Calculated properties

| compound | case | theory | minimum Hirshfeld spin population on an OH ligand | maximum Hirshfeld spin population on a single hydroxo ligand |
|---|---|---|---|---|
| gaseous SnF(OH)3⁺ | doublet, cation of: fluorotrihydroxotin | ωB97X-D3(BJ) | -0.01 | 0.50 |